Computed values

formula & space group & case & functional & remark & result \\
\hline
HfS₃ & P2₁/m, No. 11 & Ru_S center (site 2 of 3), 8.33% Ru doping & PBEsol+DMFT & - & largest lasting magnetic moment of any d shell in the paramagnetic regime 1.407 μB; largest instantaneous d-shell magnetic moment 1.905 μB \\
FeSrO₂Cl (010) surface & C2/m, No. 12 & 7.8 Å thick film & PBEsol+DMFT & not the ground state & largest lasting magnetic moment of any d shell in the paramagnetic regime 4.703 μB; largest instantaneous d-shell magnetic moment 4.730 μB \\
ZnNi₂Co & I4/mmm, No. 139 & Va_Ni⁰ center, supercell of 32 atoms & PBEsol+DMFT & - & largest lasting magnetic moment of any d shell in the paramagnetic regime 1.119 μB; largest instantaneous d-shell magnetic moment 1.635 μB \\
Ca3Cu2O5 & Immm & (010) surface, 3.8 Å film & PBEsol+DMFT & - & largest lasting magnetic moment of any d shell in the paramagnetic regime 0.793 μB; largest instantaneous d-shell magnetic moment 0.924 μB \\
Fe7Ga3 & C2/m & - & PBEsol+DMFT & - & largest lasting magnetic moment of any d shell in the paramagnetic regime 1.886 μB; largest instantaneous d-shell magnetic moment 2.382 μB \\
CrMgRbF₆ (112̄0) surface & P312, No. 149 & 7.8 Å thick film & PBEsol+DMFT & - & largest lasting magnetic moment of any d shell in the paramagnetic regime 2.929 μB; largest instantaneous d-shell magnetic moment 3.012 μB \\
VRb₂Cl₄Br₂ (101) surface & I4/mmm, No. 139 & 11.5 Å thick film & PBEsol+DMFT & - & largest lasting magnetic moment of any d shell in the paramagnetic regime 1.095 μB; largest instantaneous d-shell magnetic moment 1.694 μB \\
SnFe₃C & Pm3̄m, No. 221 & - & PBEsol+DMFT & - & largest lasting magnetic moment of any d shell in the paramagnetic regime 0.637 μB; largest instantaneous d-shell magnetic moment 1.826 μB \\
Pd₃Pt₂ & I4/mmm, No. 139 & Va_Pd⁰ center (next to 4 Pd and 8 Pt), supercell of 25 atoms & PBEsol+DMFT & - & largest lasting magnetic moment of any d shell in the paramagnetic regime 0.102 μB; largest instantaneous d-shell magnetic moment 0.818 μB \\
1T-VS₂ & - & Fe_V center, 25% Fe doping & PBEsol+DMFT & - & largest lasting magnetic moment of any d shell in the paramagnetic regime 0.278 μB; largest instantaneous d-shell magnetic moment 1.799 μB \\
AgNiSc₂ (110) surface & P4/mmm, No. 123 & 4.5 Å thick film & PBEsol+DMFT & - & largest lasting magnetic moment of any d shell in the paramagnetic regime 0.000 μB; largest instantaneous d-shell magnetic moment 1.020 μB; quasiparticle mass enhancement 1.023 \\
V₂Zr₂HfN₅ & R3̄m, No. 166 & Hf_Zr⁰ center, supercell of 40 atoms & PBEsol+DMFT & - & largest lasting magnetic moment of any d shell in the paramagnetic regime 1.971 μB; largest instantaneous d-shell magnetic moment 2.432 μB \\